Within r2SCAN+rVV10, a surface Ta atom (bonded to 5 N, and to O of the adsorbate; 0.6 Å below the adsorbate-free surface's top heavy atom) beside intact adsorbed iPrOH on distorted form of the adsorbate-free c-TaN(100) surface (coverage 0.65 per nm²) (remark: the thin slab distorts; the surface is metastable, as it has a lower form) is found to have a distance from Ta to its nearest bonded N neighbour of 2.21 Å, a distance from Ta to its farthest bonded N neighbor of 2.29 Å and a length of the Ta-O bond to the adsorbed species of 2.22 Å. Within DD-PBE0, fluorine incorporated in place of oxygen in an amorphous oxide of In, Ga and Zn in the atomic ratio 3:2:1 (remark: a learned potential made the glass; not checked against measurements) is found to have a site-to-site standard deviation of the oxygen vacancy filling energy (from ½F2, charge 0 → +1, EF at the conduction band minimum) of 0.33 eV and a site-to-site standard deviation of the oxygen vacancy filling energy (from ½F2, charge +2 → +1, EF at the conduction band minimum) of 0.31 eV.